First-principles data

rock-salt lead(II) selenide [No. 225], tungsten interstitial defect
functional: r2SCAN+rVV10
remark: the spin is unsure; a lower state may be missing
number of unpaired electrons (q = +4): 2
number of unpaired electrons (q = +3): 3
W local moment for q = +4 (PAW sphere): 1.48 μB
W local moment for q = +3 (PAW sphere): 1.90 μB

Pb2ZrTiO6 (PZT 50/50) [No. 160], substitutional rhenium impurity at the zirconium site
functional: r2SCAN meta-GGA
remark: the spin is unsure
number of unpaired electrons (q = +3): 0.0
number of unpaired electrons (q = +2): 1
number of unpaired electrons (q = +1): 2
number of unpaired electrons (q = 0): 3
number of unpaired electrons (q = -1): 2
number of unpaired electrons (q = -2): 1

AlGa3P4 [No. 215], carbon interstitial defect, an ordered alloy
functional: r2SCAN meta-GGA
remark: the spin is unsure; a lower state may be missing
number of unpaired electrons (q = +2): 0.0
number of unpaired electrons (q = +1): 1
number of unpaired electrons (q = 0): 2
number of unpaired electrons (q = -1): 1
C local moment for q = +1 (PAW sphere): 0.34 μB
C local moment for q = 0 (PAW sphere): 0.42 μB

rutile germania, molybdenum interstitial defect
functional: r2SCAN meta-GGA
remark: the spin is unsure; a lower state may be missing
number of unpaired electrons (q = +6): 0.0
number of unpaired electrons (q = +5): 1
number of unpaired electrons (q = +3): 1
number of unpaired electrons (q = +2): 2
Mo local moment for q = +5 (PAW sphere): 0.83 μB
Mo local moment for q = +3 (PAW sphere): 0.88 μB

Al3GaP4 [No. 215], substitutional iridium impurity at the gallium site, an ordered alloy
functional: r2SCAN meta-GGA
remark: the spin is unsure
number of unpaired electrons (q = +2): 0.0
number of unpaired electrons (q = +1): 1
number of unpaired electrons (q = -1): 3
Ir local moment for q = +1 (PAW sphere): 0.37 μB
Ir local moment for q = -1 (PAW sphere): 1.23 μB

tetragonal PbTiO3 [P4mm], Rh on Pb's site
functional: r2SCAN meta-GGA
remark: the spin is unsure
number of unpaired electrons (q = 0): 1
number of unpaired electrons (q = -1): 0.0
Rh local moment for q = 0 (PAW sphere): 0.75 μB

AlGaSb2 [No. 115], manganese interstitial defect, an ordered alloy
functional: r2SCAN+rVV10
remark: a lower state may be missing
number of unpaired electrons (q = +2): 5
number of unpaired electrons (q = +1): 4
number of unpaired electrons (q = 0): 3
Mn local moment for q = +2 (PAW sphere): 4.23 μB
Mn local moment for q = +1 (PAW sphere): 3.83 μB
Mn local moment for q = 0 (PAW sphere): 3.55 μB

B3 aluminium phosphide, substitutional manganese impurity at the aluminum site
functional: r2SCAN meta-GGA
number of unpaired electrons (q = +1): 3
number of unpaired electrons (q = 0): 4
number of unpaired electrons (q = -1): 5
Mn local moment for q = +1 (PAW sphere): 3.51 μB
Mn local moment for q = 0 (PAW sphere): 3.88 μB
Mn local moment for q = -1 (PAW sphere): 4.18 μB